Simulation summary

compound  symmetry  case  theory  remark  result  experiment
YSc3AlN5  Cm  -1% biaxial strain in the (010) plane  GGA-PBEsol  -  average volume per atom 11.2 Å³/atom  -
hcp Re  P63/mmc  at 2.5 GPa  GGA-PBE  -  N(E) within ~0.2 eV of E$_{F}$ 0.844 states/eV per atom; average v$_{F}$ 5.560 10⁵ m/s  -
KMgBi  P4/nmm  -  PET-OMAD-S (machine-learned potential)  -  average volume per atom 32.9 Å³/atom  -
ordered In$_{0.5}$Al$_{0.5}$N  P3m1  ε$_{biax}$ = -3% in the (0001) plane  HSE  -  calculated minimum direct band gap 0.924 eV  In0.5Al0.5N (alloy, wurtzite, P63mc): optical gap 2.56 eV (film, sputtered on sapphire, degenerate n-type 10^20-10^21 cm-3, Burstein-Moss shifted)
SnPtTe4  P-3m1  -  PBE+D3(BJ)  -  N(E) within ~0.2 eV of E$_{F}$ 0.467 states/eV per atom  -
GaTe  -  2D sheet  GGA-PBEsol  -  electron band mass 0.30 m_0  -
TaNbS5  I4mm  -  SevenNet-0 (machine-learned potential)  -  average volume per atom 34.3 Å³/atom  -
TlP  Pm$\bar{3}$m  -  PBEsol+SOC  doubtful  average v$_{F}$ 9.219 10⁵ m/s  -
Ca$_{3}$In$_{2}$P$_{4}$  Pnnm  at the lattice parameters of Ca$_{3}$In$_{2}$As$_{4}$  GGA-PBEsol  -  mean nearest-neighbour (NN) spacing 2.721 Å; average distance from the P site to its first coordination shell 2.930 Å  -
Ti$_{2}$Mn$_{3}$O$_{8}$  Cmce  -  PBE+U  -  average volume per atom 12.0 Å³/atom  -
TiVO$_{4}$  Pmc2$_{1}$  -  PET-OMat-S (machine-learned potential)  -  average volume per atom 16.8 Å³/atom  -
Ga2Al2AsP3  Fmm2  +2% uniaxial strain along [010]  GGA-PBE  -  hole effective mass m$_{h}$* harmonically averaged over directions 0.248 m_0; strain energy per atom 3.151 meV/atom; longitudinal stress in uniaxial tension (+) or compression (−) 2.322 GPa  -
TiTaN  Cmmm  -  r²SCAN  -  N(E) within ~0.2 eV of E$_{F}$ 0.524 states/eV per atom  -
ordered Mg$_{0.5}$Zn$_{0.5}$O  C2/m  +3% uniaxial strain parallel to [010]  r²SCAN  without LO-TO splitting  highest-frequency Γ mode without LO–TO splitting 584 cm-1  -
RuSi$_{2}$  Fm$\bar{3}$m  at the lattice parameters of CoSi$_{2}$  PET-MAD-S 1.6 (machine-learned potential)  -  wavenumber of the lowest-lying optical phonon at the Brillouin zone centre (negative if imaginary) 364.6 cm-1  -
Cs$_{2}$NaAuCl$_{6}$  I4/mmm  ε$_{biax}$ = +1.2% in the (110) plane  MACE-MPA-0+D3(BJ) (machine-learned potential)  -  strain energy per atom 1.067 meV/atom; direction-averaged in-plane stress σ$_{ip}$ (positive for tension) 0.449 GPa  -
Sc7InN8  C2/m  -0.5% biaxial strain in the (010) plane  PET-MAD-S 1.6 (machine-learned potential)  -  strain energy per atom 0.785 meV/atom; direction-averaged in-plane stress σ$_{ip}$ (positive for tension) -2.236 GPa  -
Sn$_{2}$OF$_{2}$  C2/m  ε$_{biax}$ = -0.5% in the (001) plane  HSE06@PBE  -  calculated minimum direct band gap 3.369 eV  -
TaSi5C6  P3m1  -1.6% biaxial strain in the (11-20) plane  LDA  -  N(E) within ~0.4 eV of E$_{F}$ 0.183 states/eV per atom  -
Zr$_{2}$NbVSi$_{4}$  Pmmm  -  GGA-PBE  -  N(E) within ~0.2 eV of E$_{F}$ 0.625 states/eV per atom  -
simple cubic Sb  -  -  GGA-PBEsol  doubtful  N(E) within ~0.4 eV of E$_{F}$ 0.499 states/eV per atom  -
Bi$_{2}$RuAlO$_{6}$  P4/mmm  -  CHGNet 0.3.0 (machine-learned potential)  -  wavenumber of the lowest-lying optical phonon at the Brillouin zone centre (negative if imaginary) -287.2 cm-1  -
Hf$_{4}$Ni$_{7}$Ge$_{6}$  Im$\bar{3}$m  ε$_{biax}$ = +3% in the (001) plane  GGA-PBEsol  -  calculated E$_{gap}$ 0.00 eV  -
PtPdNi$_{2}$Ge$_{4}$  Pm  -2.4% uniaxial strain parallel to [010]  PET-OMat-S (machine-learned potential)  -  average volume per atom 15.3 Å³/atom  -
CoTe$_{2}$  -  2D sheet  PET-OMat-S (machine-learned potential)  -  wavenumber of the lowest-lying optical phonon at the Brillouin zone centre (negative if imaginary) 113.5 cm-1  -
BaAu$_{2}$Se$_{2}$  I4/mmm  -  PET-OMAD-S (machine-learned potential)  -  E$_{f}$ -0.66 eV per atom  -
rhombohedral RbLaS2  R-3m  (10-10) in-plane biaxial strain of +1.2%  GGA-PBEsol  -  wavenumber of the lowest-lying optical phonon at the Brillouin zone centre (negative if imaginary) 64.31 cm-1; average high-frequency dielectric constant 4.782; static refractive index n(0) averaged over directions 2.187  -
ordered Ge$_{0.5}$Si$_{0.5}$O$_{2}$  P$\bar{4}$2$_{1}$m  -  GGA-PBEsol  doubtful: it includes the strain energy of another functional's geometry  E$_{f}$ -2.22 eV per atom  -
Cs$_{2}$MnF$_{6}$  Fm$\bar{3}$m  -  MACE-MPA-0 (machine-learned potential)  -  average volume per atom 22.0 Å³/atom  -
Ba$_{2}$ZnN$_{2}$  I4/mmm  ε$_{biax}$ = -1% in the (100) plane  LDA  -  strain energy per atom 1.718 meV/atom; direction-averaged in-plane stress σ$_{ip}$ (positive for tension) -1.297 GPa  -
SnSiC2  P3m1  -1% uniaxial strain along [0001]  GGA-PBEsol  -  hole effective mass m$_{h}$* harmonically averaged over directions 0.474 m_0; strain energy per atom 1.745 meV/atom; longitudinal stress in uniaxial tension (+) or compression (−) -4.050 GPa  -
ScAlN2  R-3m  -  GGA-PBE  -  bulk modulus K 219 GPa  -